DFT results

fully strained Si0.5Ge0.5 epilayer on (001)-oriented silicon, Ge atom (bonded to 2 Ge at 2.45 to 2.46 Å and 1 Si at 2.52 Å; 2.1 Å from the defect's centre; 6.3 Å into the Si0.5Ge0.5 from the interface) at a Ge vacancy (charge 0; 7.8 Å into the Si0.5Ge0.5 from the interface) in a stack by PBEsol ΔSCF on HSE06 geometries (remark: atoms' shifts narrowly missed their lab check; one small model of the interface) → Ge 2p binding energy shift referenced to the average in the interior of defect-free Si0.5Ge0.5 -0.20 eV, initial-state (IS) core-level shift ΔE_IS of Ge 2p, with the mean binding energy inside the defect-free Si0.5Ge0.5 taken as zero 0.07 eV, final-state shift ΔE_fin(Ge 2p) relative to the defect-free Si0.5Ge0.5 interior mean -0.27 eV